Calculated properties

We ran r2SCAN meta-GGA on an In atom (with a share of the trapped electrons; neighbours O at 2.21, 2.31 and 2.37 Å; nearest metal In at 3.52 Å; 2.91 Å from the defect) at interstitial H (charge -1; as a hydroxyl; nearest metals Ga at 2.4 Å, Zn at 2.7 Å, In at 2.7 Å, In at 2.9 Å and Ga at 2.9 Å) in InGaZnO4 (amorphous, low density, 4.75 g/cm³) (remark: not checked against measurements; a learned potential made the glass; it may ionize in a larger cell; metals trap two of the electrons, and in HSE06 such forms are almost never as stable as charge +1; without the cell's charged background, about 0.2 eV higher per unit of positive charge; with the core hole its sign may differ) and found that its initial-state ΔBE(In 1s) vs. the In mean in the defect-free film is -0.54 eV and its initial-state contribution to the In 1s binding energy shift, referenced to the same atom with no defect present is -0.93 eV. When an In atom (bonded to 5 O; to 6 O without the defect; 2.50 Å from the defect) at an O vacancy holding one H (charge +1; as H on metal; the missing O was bonded to 4 In; nearest metals In at 2.2 Å, In at 2.3 Å, In at 2.5 Å, In at 2.7 Å and Zn at 2.9 Å) in amorphous In-Zn oxide (In:Zn = 5:1) is calculated with r2SCAN meta-GGA (remark: not checked against measurements; a learned potential made the glass; without the cell's charged background, about 0.2 eV higher per unit of positive charge; with the core hole its sign may differ), the initial-state ΔBE(In 1s) vs. the In mean in the defect-free film is 0.15 eV and the initial-state contribution to the In 1s binding energy shift, referenced to the same atom with no defect present is 0.27 eV. When an In atom (bonded to 6 O; 3.39 Å from the defect) at an O vacancy (charge +2; the missing O was bonded to 4 In; nearest metals In at 2.4 Å, Ga at 2.4 Å, In at 2.6 Å, In at 2.7 Å and In at 2.7 Å) in amorphous In-Ga-Zn oxide (In:Ga:Zn = 3:1:1) is calculated with r2SCAN meta-GGA (remark: not checked against measurements; a learned potential made the glass; the structure isn't a minimum in HSE06; without the cell's charged background, about 0.2 eV higher per unit of positive charge; with the core hole its sign may differ), the initial-state ΔBE(In 1s) vs. the In mean in the defect-free film is 0.02 eV and the initial-state contribution to the In 1s binding energy shift, referenced to the same atom with no defect present is 0.24 eV. When an In atom (bonded to 6 O; 2.36 Å from the defect) at an O vacancy holding one H (charge -1; as H on metal; the missing O was bonded to 2 In, 1 Ga and 1 Zn; nearest metals Zn at 1.9 Å, Ga at 2.0 Å, In at 2.1 Å, In at 2.4 Å and Ga at 3.4 Å) in amorphous In-Ga-Zn oxide (In:Ga:Zn = 3:1:2) is calculated with r2SCAN meta-GGA (remark: not checked against measurements; a learned potential made the glass; it may ionize in a larger cell; metals trap two of the electrons, and in HSE06 such forms are almost never as stable as charge +1; without the cell's charged background, about 0.2 eV higher per unit of positive charge; with the core hole its sign may differ), the initial-state ΔBE(In 1s) vs. the In mean in the defect-free film is 0.15 eV and the initial-state contribution to the In 1s binding energy shift, referenced to the same atom with no defect present is 0.40 eV. When an In atom (bonded to 5 O; to 6 O without the defect; 2.54 Å from the defect) at an O vacancy (charge +2; the missing O was bonded to 4 In; nearest metals In at 2.3 Å, In at 2.5 Å, In at 2.5 Å, In at 2.6 Å and In at 3.1 Å) in glassy In2O3 is calculated with r2SCAN meta-GGA (remark: not checked against measurements; a learned potential made the glass; without the cell's charged background, about 0.2 eV higher per unit of positive charge; with the core hole its sign may differ), the initial-state ΔBE(In 1s) vs. the In mean in the defect-free film is 0.14 eV and the initial-state contribution to the In 1s binding energy shift, referenced to the same atom with no defect present is 0.51 eV. When an In atom (bonded to 4 O; 2.87 Å from the defect) at an O vacancy holding one H (charge -1; as H on metal; the missing O was bonded to 3 In and 1 Ga; nearest metals In at 2.2 Å, In at 2.2 Å, Ga at 2.6 Å, In at 2.9 Å and In at 3.0 Å) in amorphous multicomponent oxide with In, Ga and Zn cations in a mole ratio of 4:1:1 is calculated with r2SCAN meta-GGA (remark: not checked against measurements; a learned potential made the glass; metals trap two of the electrons, and in HSE06 such forms are almost never as stable as charge +1; includes a lasting rearrangement of the glass; without the cell's charged background, about 0.2 eV higher per unit of positive charge; with the core hole its sign may differ), the initial-state ΔBE(In 1s) vs. the In mean in the defect-free film is 0.66 eV and the initial-state contribution to the In 1s binding energy shift, referenced to the same atom with no defect present is 0.21 eV. We ran r2SCAN meta-GGA on an In atom (bonded to 6 O; 3.16 Å from the defect) at interstitial H (charge +1; as a hydroxyl; nearest metals Ga at 2.4 Å, In at 2.6 Å, Ga at 2.9 Å, In at 3.0 Å and In at 3.2 Å) in amorphous In-Ga mixed oxide with a molar In-to-Ga ratio of 1:1 (remark: not checked against measurements; a learned potential made the glass; without the cell's charged background, about 0.2 eV higher per unit of positive charge; with the core hole its sign may differ) and found that its initial-state ΔBE(In 1s) vs. the In mean in the defect-free film is 0.54 eV and its initial-state contribution to the In 1s binding energy shift, referenced to the same atom with no defect present is 0.39 eV. We ran r2SCAN meta-GGA on an In atom (bonded to 6 O; 3.86 Å from the defect) at interstitial H (charge -1; as H on metal; nearest metals Zn at 1.7 Å, Zn at 1.7 Å, Zn at 2.6 Å, In at 3.0 Å and Zn at 3.1 Å) in amorphous In-Zn mixed oxide with a molar In-to-Zn ratio of 1:3 (remark: not checked against measurements; a learned potential made the glass; usually not the lowest form at this charge; includes a lasting rearrangement of the glass; without the cell's charged background, about 0.2 eV higher per unit of positive charge; with the core hole its sign may differ) and found that its initial-state ΔBE(In 1s) vs. the In mean in the defect-free film is -0.02 eV and its initial-state contribution to the In 1s binding energy shift, referenced to the same atom with no defect present is -0.08 eV. When an In atom (bonded to 6 O; 3.07 Å from the defect) at an O vacancy holding two H (charge +2; as one H on metal and a hydroxyl; the missing O was bonded to 2 In, 1 Ga and 1 Zn; nearest metals Ga at 1.9 Å, Zn at 2.4 Å, In at 2.7 Å, In at 3.0 Å and In at 3.7 Å) in amorphous In-Ga-Zn oxide (In:Ga:Zn = 3:2:1) is calculated with r2SCAN meta-GGA (remark: not checked against measurements; a learned potential made the glass; without the cell's charged background, about 0.2 eV higher per unit of positive charge; with the core hole its sign may differ), the initial-state ΔBE(In 1s) vs. the In mean in the defect-free film is 0.16 eV and the initial-state contribution to the In 1s binding energy shift, referenced to the same atom with no defect present is 0.27 eV. We ran r2SCAN meta-GGA on an In atom (bonded to 5 O; 3.81 Å from the defect) at an O vacancy holding one H (charge +1; as H on metal; the missing O was bonded to 1 Ga and 2 Zn; nearest metals Ga at 1.9 Å, Zn at 2.0 Å, Zn at 2.8 Å, Zn at 3.0 Å and Zn at 3.3 Å) in amorphous In-Ga-Zn oxide (In:Ga:Zn = 2:1:1) (remark: not checked against measurements; a learned potential made the glass; without the cell's charged background, about 0.2 eV higher per unit of positive charge; with the core hole its sign may differ) and found that its initial-state ΔBE(In 1s) vs. the In mean in the defect-free film is 0.02 eV and its initial-state contribution to the In 1s binding energy shift, referenced to the same atom with no defect present is 0.07 eV. We ran r2SCAN meta-GGA on an In atom (with a share of the trapped electrons; neighbours O at 2.12, 2.13, 2.15 and 2.35 Å; nearest metal Zn at 3.00 Å; 2.68 Å from the defect) at interstitial H (charge -1; as a hydroxyl; nearest metals In at 2.6 Å, In at 2.7 Å, In at 2.7 Å, In at 2.8 Å and In at 2.9 Å) in amorphous multicomponent oxide with In, Ga and Zn cations in a mole ratio of 10:1:1 (remark: not checked against measurements; a learned potential made the glass; it may ionize in a larger cell; metals trap two of the electrons, and in HSE06 such forms are almost never as stable as charge +1; without the cell's charged background, about 0.2 eV higher per unit of positive charge; with the core hole its sign may differ) and found that its initial-state ΔBE(In 1s) vs. the In mean in the defect-free film is 0.68 eV and its initial-state contribution to the In 1s binding energy shift, referenced to the same atom with no defect present is 0.57 eV. When an In atom (bonded to 5 O; 3.68 Å from the defect) at an O vacancy (charge +2; the missing O was bonded to 3 In; nearest metals In at 2.2 Å, In at 2.3 Å, In at 2.3 Å, In at 3.6 Å and In at 3.6 Å) in amorphous In-Ga mixed oxide with a molar In-to-Ga ratio of 3:1 is calculated with r2SCAN meta-GGA (remark: not checked against measurements; a learned potential made the glass; without the cell's charged background, about 0.2 eV higher per unit of positive charge; with the core hole its sign may differ), the initial-state ΔBE(In 1s) vs. the In mean in the defect-free film is 0.14 eV and the initial-state contribution to the In 1s binding energy shift, referenced to the same atom with no defect present is 0.36 eV. When an In atom (bonded to 5 O; to 6 O without the defect; 3.71 Å from the defect) at an O vacancy holding one H (charge +1; as H on metal; the missing O was bonded to 1 In and 2 Zn; nearest metals Zn at 2.0 Å, Zn at 2.2 Å, In at 2.5 Å, Zn at 3.0 Å and In at 3.1 Å) in amorphous multicomponent oxide with In, Ga and Zn cations in a mole ratio of 2:1:3 is calculated with r2SCAN meta-GGA (remark: not checked against measurements; a learned potential made the glass; without the cell's charged background, about 0.2 eV higher per unit of positive charge; with the core hole its sign may differ), the initial-state ΔBE(In 1s) vs. the In mean in the defect-free film is 0.14 eV and the initial-state contribution to the In 1s binding energy shift, referenced to the same atom with no defect present is 0.32 eV. We ran r2SCAN meta-GGA on an In atom (bonded to 5 O; 2.13 Å from the defect) at an O vacancy (charge +2; the missing O was bonded to 3 In and 1 Zn; nearest metals In at 2.1 Å, Zn at 2.5 Å, In at 2.6 Å, In at 2.6 Å and In at 3.5 Å) in amorphous In-Zn mixed oxide with a molar In-to-Zn ratio of 1:1 (remark: not checked against measurements; a learned potential made the glass; includes a lasting rearrangement of the glass; without the cell's charged background, about 0.2 eV higher per unit of positive charge; with the core hole its sign may differ) and found that its initial-state ΔBE(In 1s) vs. the In mean in the defect-free film is -0.60 eV and its initial-state contribution to the In 1s binding energy shift, referenced to the same atom with no defect present is -0.46 eV. When an In atom (neighbours O at 2.09, 2.12, 2.12, 2.17, 2.18 and 2.29 Å; nearest metal In at 2.92 Å) in amorphous In-Ga-Zn oxide (In:Ga:Zn = 4:2:3) (defect-free, quenched sample 5) is calculated with r2SCAN meta-GGA (remark: not checked against measurements; a learned potential made the glass), the initial-state ΔBE(In 1s) vs. the In mean in the defect-free film is -0.15 eV. When an In atom (bonded to 6 O; 2.72 Å from the defect) at interstitial H (charge -1; as a hydroxyl; nearest metals In at 2.4 Å, In at 2.7 Å, In at 2.7 Å, In at 2.8 Å and In at 3.0 Å) in amorphous In-Ga mixed oxide with a molar In-to-Ga ratio of 1:2 is calculated with r2SCAN meta-GGA (remark: not checked against measurements; a learned potential made the glass; it may ionize in a larger cell; metals trap two of the electrons, and in HSE06 such forms are almost never as stable as charge +1; includes a lasting rearrangement of the glass; without the cell's charged background, about 0.2 eV higher per unit of positive charge; with the core hole its sign may differ), the initial-state ΔBE(In 1s) vs. the In mean in the defect-free film is 0.10 eV and the initial-state contribution to the In 1s binding energy shift, referenced to the same atom with no defect present is -0.20 eV. When an In atom (bonded to 4 O; to 5 O without the defect; 2.59 Å from the defect) at an O vacancy holding one H (charge +1; as H on metal; the missing O was bonded to 3 In and 1 Zn; nearest metals Zn at 1.8 Å, In at 2.2 Å, In at 2.4 Å, In at 2.6 Å and In at 3.2 Å) in amorphous In-Ga-Zn oxide (In:Ga:Zn = 2:1:2) is calculated with r2SCAN meta-GGA (remark: not checked against measurements; a learned potential made the glass; without the cell's charged background, about 0.2 eV higher per unit of positive charge; with the core hole its sign may differ), the initial-state ΔBE(In 1s) vs. the In mean in the defect-free film is 0.46 eV and the initial-state contribution to the In 1s binding energy shift, referenced to the same atom with no defect present is 0.21 eV. When an In atom (bonded to 6 O; 2.53 Å from the defect) (the higher in shift of 2 such) at interstitial H (charge +1; as a hydroxyl; nearest metals In at 2.5 Å, In at 2.5 Å, In at 3.0 Å, In at 3.0 Å and In at 3.0 Å) in amorphous multicomponent oxide with In, Ga and Zn cations in a mole ratio of 5:1:3 is calculated with r2SCAN meta-GGA (remark: not checked against measurements; a learned potential made the glass; without the cell's charged background, about 0.2 eV higher per unit of positive charge; with the core hole its sign may differ), the initial-state ΔBE(In 1s) vs. the In mean in the defect-free film is -0.06 eV and the initial-state contribution to the In 1s binding energy shift, referenced to the same atom with no defect present is -0.32 eV.